With PET-OMAD-S (machine-learned potential), we obtain for alpha-cristobalite germanium dioxide (+1% uniaxial strain along [100]) an energy difference ΔE with respect to the unstrained lattice of 0.168 meV per atom and a σ (uniaxial, tension positive) of 0.380 GPa.
Calculations on Ga4B3As7 in R3m (-1% biaxial strain in the (0001) plane) with PET-OMAD-S+D3(BJ) (machine-learned potential) yield an energy difference ΔE with respect to the unstrained lattice of 2.037 meV per atom and a mean in-plane stress (negative in compression) of -1.834 GPa.
Calculations on CN2NbW2 in Amm2, #38 (-1% uniaxial strain along [100]) with MACE-MPA-0 (machine-learned potential) yield an energy difference ΔE with respect to the unstrained lattice of 1.905 meV per atom and a σ (uniaxial, tension positive) of -5.888 GPa.
With MEAM (force field), we obtain for L12-ordered CoPt3 (+1% uniaxial strain along [001], other dimensions held) an energy difference ΔE with respect to the unstrained lattice of 1.405 meV per atom and a σ (uniaxial, tension positive) of 3.109 GPa.
With r²SCAN, we obtain for AgCu3Te4Ti in I222, #23 (-0.8% biaxial strain in the (001) plane) an energy difference ΔE with respect to the unstrained lattice of 0.815 meV per atom and a mean in-plane stress (negative in compression) of -0.585 GPa.
With optPBE-vdW, we obtain for AlAuCuInTe4 in I-4, #82 (+0.8% biaxial strain in the (110) plane) an energy difference ΔE with respect to the unstrained lattice of 0.868 meV per atom and a mean in-plane stress (negative in compression) of 0.589 GPa.
Calculations on CaCo3CuB in P6/mmm (+1.5% biaxial strain in the (0001) plane) with PET-OMat-S (machine-learned potential) yield an energy difference ΔE with respect to the unstrained lattice of 2.970 meV per atom and a mean in-plane stress (negative in compression) of 2.431 GPa.
Calculations on AlAu3Ge4Sr2 in P-4m2, #115 (-0.8% uniaxial strain along [001]) with SevenNet-0 (machine-learned potential) yield an energy difference ΔE with respect to the unstrained lattice of 0.167 meV per atom and a σ (uniaxial, tension positive) of -0.305 GPa.
With GGA-PBEsol, we obtain for Li2Nb2O7Sr in I4/mmm, #139 (-0.5% biaxial strain in the (001) plane) an energy difference ΔE with respect to the unstrained lattice of 0.659 meV per atom and a mean in-plane stress (negative in compression) of -1.719 GPa.
Calculations on Ti3InN in Pm-3m (-1.6% uniaxial strain along [001]) with GGA-PBEsol yield an energy difference ΔE with respect to the unstrained lattice of 0.138 meV per atom and a σ (uniaxial, tension positive) of -0.977 GPa.
With r²SCAN, we obtain for sodium monouranate in Pbam, #55 (+4.5% shear strain between [100] and [010]) an energy difference ΔE with respect to the unstrained lattice of 2.617 meV per atom and a shearing stress of 1.347 GPa.
With MACE-MPA-0 (machine-learned potential), we obtain for TlFeSe2 in C2/m (-2% uniaxial strain along [010]) (remark: not the ground state) an energy difference ΔE with respect to the unstrained lattice of 1.152 meV per atom and a σ (uniaxial, tension positive) of -0.745 GPa.
Calculations on Co6Ga4LiZn in I4/mmm, #139 (-0.5% biaxial strain in the (100) plane) with SevenNet-l3i5 (machine-learned potential) yield an energy difference ΔE with respect to the unstrained lattice of 0.497 meV per atom and a mean in-plane stress (negative in compression) of -1.376 GPa.
With r²SCAN, we obtain for AgK5O2Pd in P4/mmm, #123 (+2% uniaxial strain along [001], other dimensions held) an energy difference ΔE with respect to the unstrained lattice of 1.950 meV per atom and a σ (uniaxial, tension positive) of 1.182 GPa.
Calculations on Pb3SnTe4 in C2/m, #12 (-0.5% biaxial strain in the (001) plane) with GFN1-xTB (tight binding) yield an energy difference ΔE with respect to the unstrained lattice of 0.632 meV per atom and a mean in-plane stress (negative in compression) of -0.682 GPa.
Calculations on LiNbO3-type ZnTiO3 in R3c (+1.5% shear strain between [0001] and [1-100]) with r²SCAN yield an energy difference ΔE with respect to the unstrained lattice of 0.473 meV per atom and a shearing stress of 1.062 GPa.
With PET-OMat-S (machine-learned potential), we obtain for TiP-type HfAs in P63/mmc (+2% biaxial strain in the (0001) plane) an energy difference ΔE with respect to the unstrained lattice of 7.623 meV per atom and a mean in-plane stress (negative in compression) of 3.020 GPa.
With PET-OMat-S (machine-learned potential), we obtain for Ba4Bi4GeSn in Cm, #8 (+2.4% biaxial strain in the (010) plane, other dimensions held) an energy difference ΔE with respect to the unstrained lattice of 8.093 meV per atom and a mean in-plane stress (negative in compression) of 1.288 GPa.
Calculations on Ba2Bi2Mg in Cmc2_1, #36 (-0.8% uniaxial strain along [010]) with PET-OMat-S (machine-learned potential) yield an energy difference ΔE with respect to the unstrained lattice of 0.242 meV per atom and a σ (uniaxial, tension positive) of -0.234 GPa.
With Stillinger-Weber (force field), we obtain for Cd2SeTe in P3m1, #156 (+1.5% shear strain between [0001] and [11-20]) an energy difference ΔE with respect to the unstrained lattice of 0.489 meV per atom and a shearing stress of 0.336 GPa.
With r²SCAN, we obtain for lapieite (CuNiS3Sb) (+1% biaxial strain in the (001) plane, other dimensions held) an energy difference ΔE with respect to the unstrained lattice of 1.226 meV per atom and a mean in-plane stress (negative in compression) of 1.203 GPa.
With PET-MAD-S 1.6 (machine-learned potential), we obtain for Al2CuIS3 in Cm, #8 (+4.5% uniaxial strain along [100]) an energy difference ΔE with respect to the unstrained lattice of 10.45 meV per atom and a σ (uniaxial, tension positive) of 3.317 GPa.
Calculations on SeSn3Te2 in I4/mmm, #139 (+1.5% uniaxial strain along [001], other dimensions held) with r²SCAN yield an energy difference ΔE with respect to the unstrained lattice of 2.477 meV per atom and a σ (uniaxial, tension positive) of 1.705 GPa.
With LDA, we obtain for AgClK2 in Cmcm, #63 (+2.25% shear strain between [001] and [100]) an energy difference ΔE with respect to the unstrained lattice of 0.781 meV per atom and a shearing stress of 0.367 GPa.
Calculations on Al2Be8CoIr in P-4m2, #115 (+0.5% uniaxial strain along [100]) with PET-OMAD-S (machine-learned potential) yield an energy difference ΔE with respect to the unstrained lattice of 0.238 meV per atom and a σ (uniaxial, tension positive) of 1.618 GPa.
With PET-MAD-S 1.6 (machine-learned potential), we obtain for AsAuC2Ta4 in P-6m2, #187 (+0.8% biaxial strain in the (0001) plane) an energy difference ΔE with respect to the unstrained lattice of 1.385 meV per atom and a mean in-plane stress (negative in compression) of 1.962 GPa.
With r²SCAN, we obtain for Li6PO5Br in F-43m (+1.5% biaxial strain in the (001) plane, other dimensions held) an energy difference ΔE with respect to the unstrained lattice of 1.574 meV per atom and a mean in-plane stress (negative in compression) of 2.129 GPa.
With MEAM (force field), we obtain for Ni2Pd in P-3m1, #164 (-0.75% biaxial strain in the (0001) plane) an energy difference ΔE with respect to the unstrained lattice of 1.636 meV per atom and a mean in-plane stress (negative in compression) of -2.864 GPa.
Calculations on Cl2SSnZn in Cmcm, #63 (+1.6% uniaxial strain along [001], other dimensions held) with r2SCAN+rVV10 yield an energy difference ΔE with respect to the unstrained lattice of 0.767 meV per atom and a σ (uniaxial, tension positive) of 0.870 GPa.
Calculations on B2 MnPd in Pm-3m, #221 (+2.4% biaxial strain in the (001) plane, other dimensions held) with HSE06 (remark: not the ground state; doubtful) yield an energy difference ΔE with respect to the unstrained lattice of 8.692 meV per atom.
With PET-MAD-S 1.6 (machine-learned potential), we obtain for ZrTi2MoN4 in R3m (-0.5% biaxial strain in the (0001) plane) an energy difference ΔE with respect to the unstrained lattice of 0.473 meV per atom and a mean in-plane stress (negative in compression) of -1.508 GPa.
With rigid-ion Morse (force field), we obtain for MgAl10O16 in R3m (+1.6% uniaxial strain along [1-100]) an energy difference ΔE with respect to the unstrained lattice of 1.970 meV per atom and a σ (uniaxial, tension positive) of 4.382 GPa.